formula & space group & case & theory & result \\
\hline
BaSi2O5 & C2/c & F on O's site, site 8f at 0.23 0.01 0.91 & HSE & (+/-) level relative to the valence band maximum 4.98 eV; (+/-) level's depth below the conduction band minimum 1.59 eV \\
orthorhombic chromium(V) fluoride & Pbcm & - & r2SCAN+U+rVV10 & atomic volume 12.9 Å³/atom \\
SrCaSi & Pnma & Eu on Ca's site & r2SCAN with HSE06 band edges & zero-phonon line (ZPL) for electron capture at q = +1 0.66 eV; relaxation energy for electron capture in charge state +1 0.08 eV; free-to-bound emission peak (radiative electron capture, initial q = +1) 0.57 eV; free-to-bound emission linewidth at 300 K (electron capture in charge state +1) 0.15 eV \\
cubic ordered Ga$_{0.25}$Al$_{0.75}$N & P$\bar{4}$3m & Fe atom occupying a Ga lattice site (Fe$_{Ga}$) & r2SCAN with HSE06 band edges & zero-phonon line (ZPL) for electron capture at q = +1 3.70 eV; relaxation energy for electron capture in charge state +1 0.59 eV; average phonon energy for electron capture in charge state +1 84 meV; Huang–Rhys factor S (lower bound, electron capture, q = +1) 7.0; classical nonradiative multiphonon (NMP) barrier for electron capture in charge state +1 4.13 eV; free-to-bound emission peak (radiative electron capture, initial q = +1) 3.11 eV \\
orthorhombic CaAg & Cmcm & (001) surface, top layer CaAg, then CaAg & r²SCAN & outward shift δz of outer Ca atoms with respect to mid-slab -0.08 angstrom; outward shift δz of outer Ag atoms with respect to mid-slab -0.10 angstrom \\
monoclinic MnO(SO$_{4}$) & C2/c & (11$\bar{1}$) surface, top layer O, then O and O and, on the other side, top layer O, then Mn & r2SCAN+U & mean surface energy γ 0.38 J/m2; mean tensile surface stress averaged over in-plane directions -0.7 N/m \\
AgCd2GaSe4 & I-42m & F on Se's site & HSE & (+/0) level relative to the valence band maximum 1.43 eV; (+/0) level's depth below the conduction band minimum 0.01 eV \\
tetragonal CuScOSe & P4/nmm & (101) surface, top layer Se, then CuO & r²SCAN & energy of filled surface states above the top of the valence band 0.90 eV; isotropic surface stress f (tensile positive) 1.5 N/m \\